r2SCAN meta-GGA predicts that the (010) RbTlCdSe2 surface (C2/m) (d_slab = 8.8 Å) has an ionization energy of 4.28 eV.
HSE06 hybrid DFT predicts that the (10-10) InNiF6 surface (R-3) (d_slab = 7.3 Å) (remark: doubtful: this k-mesh is coarse for a metal) has an ionization energy of 10.84 eV.
GGA-PBEsol predicts that a neutral selenium vacancy (site 1 of 3) in a sheet of InGa5Te3Se3 (36 atoms per supercell) (remark: doubtful) has an ionization energy of 5.07 eV.
r2SCAN meta-GGA gives a (001)-oriented surface of CaTiF6 (calcium hexafluorotitanate) (Fm-3m) (d_slab = 12.3 Å) an ionization energy of 9.69 eV.
SCAN+rVV10 predicts that the (100) Ag2CdSiS4 surface (I-42m) (d_slab = 13.8 Å) has an ionization energy of 6.29 eV.
HSEsol gives the (100) Y2Ge3N4O3 surface (P-421m) (d_slab = 3.9 Å) an ionization energy of 5.31 eV.
SG4 predicts that the (010) MgSnZn2O4 surface (Cm) (d_slab = 8.4 Å) (remark: doubtful: the cells may differ in a second way, such as a distortion that only some of them made, so their differences needn't come from the stated change) has an ionization energy of 4.05 eV.
r2SCAN+D3(BJ) gives a sheet of In3GaTe2Se2 (Pm) (1 layer) (remark: doubtful) an ionization energy of 5.90 eV.
r2SCAN+rVV10 predicts that the (010) La4N2O3 surface (C2/m) (d_slab = 3.7 Å) has an ionization energy of 2.89 eV.
mBEEF predicts that the (001) Sr3Si2As4 surface (C2/c) (d_slab = 12.4 Å) has an ionization energy of 4.43 eV.
AM05 gives the (11-20) Cd4ZnSe2Te3 surface (R3m) (d_slab = 6.6 Å) an ionization energy of 5.40 eV.
r2SCAN+D3(BJ)+SOC predicts that an atomically thin sheet of In2Ga4Te5Se (Cm) (2 layers thick) (remark: doubtful) has an ionization energy of 5.06 eV.
HSE06 hybrid DFT gives the (100) surface of BeZnSn2As4 (I-4) (11.4 Å film) an ionization energy of 5.20 eV.
WC predicts that the (11-20) surface of InAl4P3Sb2 (R3m) (4.1 Å film) has an ionization energy of 5.40 eV.
HSE06 hybrid DFT gives the (100) InGa2As3 surface (C2) (d_slab = 12.3 Å) an ionization energy of 5.25 eV.
GGA-PBEsol gives the (110) surface of TiGeO4 (C2/m) (7.0 Å film) an ionization energy of 7.62 eV.
HSEsol gives the (010) Sr2UCu2S5 surface (C2/m) (d_slab = 7.8 Å) an ionization energy of 4.53 eV.
GGA-PBEsol predicts that the (100) surface of SrCu2SiS4 (I-42m) (6.1 Å film) has an ionization energy of 4.96 eV.
GGA-PBEsol predicts that the (100) surface of Cd2Hg2ZnS5 (I-4m2) (4.0 Å film) has an ionization energy of 5.68 eV.
DFT-LDA gives the (11-20) Cd4SnS4Se surface (R3m) (d_slab = 3.9 Å) an ionization energy of 5.92 eV.
PBE0@PBE gives the (111) vacancy-ordered double perovskite cesium hexachlorotellurate surface (Fm-3m) (d_slab = 6.0 Å) an ionization energy of 6.90 eV.
HSE06 hybrid DFT predicts that the (110) surface of Cs2NaTiBr6 (Fm-3m) (15.4 Å film) has an ionization energy of 6.06 eV.
HLE17 gives an atomically thin sheet of YAsS4 (P-1) (2 layers thick) an ionization energy of 8.15 eV.
BEEF-vdW predicts that a (010)-oriented surface of artroeite (H2PbAlO2F3) (d_slab = 11.6 Å) has an ionization energy of 7.12 eV.
GGA-PBEsol predicts that a (010)-oriented surface of ScO2 (scandium dioxide) (C2/m) (d_slab = 6.7 Å) has an ionization energy of 4.75 eV.
r2SCAN meta-GGA gives the (100) Pb3SSeTe surface (C2/m) (d_slab = 6.5 Å) an ionization energy of 4.42 eV.
AM05 gives the (001) surface of Cs2AgCl (Cmcm) (4.9 Å film) an ionization energy of 1.85 eV.
GGA-PBEsol predicts that the (101) surface of MgIn2Po4 (I-42m) (5.7 Å film) has an ionization energy of 5.20 eV.
HISS predicts that a (11-20)-oriented surface of LaScO3 (lanthanum scandate) (P-6m2) (d_slab = 8.9 Å) has an ionization energy of 6.08 eV.
rVV10 predicts that an atomically thin sheet of VNICl3 (P-1) (1 ML) has an ionization energy of 6.70 eV.
GAM predicts that the (11-20) surface of KBiSeTe (R3m) (4.4 Å film) has an ionization energy of 4.42 eV.
r2SCAN meta-GGA gives the (010) Pb2Sn2SeTe3 surface (C2/m) (d_slab = 8.9 Å) an ionization energy of 4.56 eV.